We ran PBEsol ΔSCF on r2SCAN+rVV10 geometries on a Sn atom (in Cl3Sn; bonded to 3 Cl, and to Si of the surface) of reacted SnCl4 (split into Cl3Sn (on Si) and Cl (on Si)) on dimerized Si(100) (2×1) fully covered by OH/H pairs, one per dimer, with the OH groups in line along one side of the row (coverage 0.85 × 10¹⁴ cm⁻²) (remark: its lab check passed, but had no case like this; the surface is metastable, as it has a lower form; its calibration, in a metal, may not carry over; other products may be lower; less sure, as electrons probably drifted into a level that the hole pulls down) and found that its binding energy E$_b$ of the tin 3d5/2 level with respect to the vacuum level of the surface without adsorbates (calibrated to one measured line) is 491.31 eV.